Computed values

We ran HSEsol on Ag2SnSe3 (010) in Cmc2_1 (3.7 Å thick film) and found that its computed energy band gap is 1.84 eV. As measured, bulk Ag2SnSe3 (phase not stated) has a band gap of 0.81 eV (293 K, photoelectric gap, photoconductivity).